Calculated properties

We ran r2SCAN on Fe3 Rh1 Ta2 (space group P6₃/mmc) and found that its volume-normalised absorption cross-section of a small spherical particle in water over 400–700 nm is 12 μm²/μm³ and its volume-normalised absorption cross-section of a small spherical particle in water over 700–1350 nm is 3.7 μm²/μm³.

When Ca3CuGa3 (space group C2/m) is calculated with r2SCAN, the volume-normalised absorption cross-section of a small spherical particle in water over 400–700 nm is 26 μm²/μm³ and the volume-normalised absorption cross-section of a small spherical particle in water over 700–1350 nm is 5.9 μm²/μm³.